Simulation summary

When GaInSTe3Zn in P1 is calculated with r2SCAN+rVV10, the bulk modulus is 36 GPa.
When TbZn12 in I4/mmm is calculated with r²SCAN, the real dielectric function ε_1(633 nm) is 4.1 and the imaginary relative permittivity (2nk) at 633 nm is 34.
When Nb2VAlB8 in P6/mmm is calculated with r²SCAN, the shortest B–B distance is 1.75 Å, the first-neighbor distance r(V–B) is 2.30 Å, the first-neighbor distance r(Al–B) is 2.38 Å and the first-neighbor distance r(Nb–B) is 2.41 Å.
We ran r²SCAN on Ca3C3Se in P1 and found that its electric field gradient V_zz at Se is -4.66 ×10²¹ V/m² and its (V_xx − V_yy)/V_zz at the Se site is 0.15.
When DyTlZn in P63/mmc is calculated with r²SCAN, the plasma frequency is 3.55 eV, the Fermi velocity v_F (rms) is 4.69 ×10⁵ m/s, the ρ_0 × λ is 22.1 ×10⁻¹⁶ Ω m², the smallest intraband plasma frequency is 2.45 eV, the maximum plasma energy ħω_p is 3.98 eV and the resistivity × MFP along the best axis is 18.5 ×10⁻¹⁶ Ω m².
We ran r²SCAN on FePtSc2 in P4/mmm and found that its mean Bader atomic volume of scandium is 10.7 Å3, its mean Bader atomic volume of iron is 21.5 Å3 and its mean Bader atomic volume of platinum is 25.6 Å3.
We ran r²SCAN on OSY in Cmce and found that its non-SOC r2SCAN band gap is 1.53 eV.
We ran r²SCAN on La4RuSn2 in C2/m (remark: metallic, and in good metals electrons carry most of the heat) and found that its B/G is 2.67, its longitudinal wave speed c_L is 3.40 km s⁻¹, its shear sound velocity is 1.70 km s⁻¹, its mean sound speed is 1.91 km s⁻¹, its T_Debye is 181 K and its minimum lattice thermal conductivity κ_min is 0.38 W/mK.
We ran r²SCAN on Al3MnRu4 in P4/mmm and found that its magnetic moment is 0.0 μB/atom.
We ran r²SCAN on AlSi2Sr6 in C2/m and found that its average Bader charge of Sr is 1.16 e, its average Bader charge of Al is -2.22 e and its average Bader charge of Si is -2.03 e.
We ran r²SCAN on AgCNH2S2 in I-42d and found that its average Bader charge of Ag is 0.46 e, its average Bader charge of C is 0.27 e, its average Bader charge of N is -1.29 e, its average Bader charge of H is 0.47 e and its average Bader charge of S is -0.18 e.
We ran r²SCAN on Ba9Ge3N2 in P-3m1 and found that its wavelength at the reflectance minimum is 460 nm and its R_min at the reflectivity dip is 37 %.